Q: What does HSE06 give for Au4Mn (I4/m, #87) (at the lattice parameters of TiAu4)?
A: The lowest ω_opt(Γ) (< 0 if imaginary) is 66.77 cm-1.

Q: What does HSE06 give for InZrY (P6_3/mmc, #194)?
A: The ΔH_f is -0.28 eV atom⁻¹.

Q: What does r2SCAN give for V2SnSrO8 (P-3m1, #164) (biaxial ε_∥ = -4.5%, (11-20) plane)?
A: The elastic strain energy is 24.43 meV atom⁻¹ and the average in-plane normal stress (+ tensile, − compressive) is -5.699 GPa.

Task: estimate the PET-OMat-S (machine-learned potential) result for InGa4Al2As7 (R3m).
Answer: mean atomic volume 24.5 A^3/atom